Simulation summary

1. hydroxylated monoclinic HfO2(-111), with 2.3 terminal OH and 2.3 bridging OH per nm², C atom (in C8H10O2Ru; bonded to 2 H, C and Ru; one of 2 alike) of the adsorbed product of the step Ru(dmbd)(CO)3 → Ru(dmbd)(CO)2* + CO (dmbd = 2,3-dimethylbutadiene), coverage 0.76 per nm²: r²SCAN ΔSCF on r²SCAN+rVV10 geometries (remark: its lab check passed, but had no case like this; the product may have lower forms) E$_B$(C 1s) (adsorbate-free surface E$_{vac}$ = 0, calibrated to one experimental line) 288.62 eV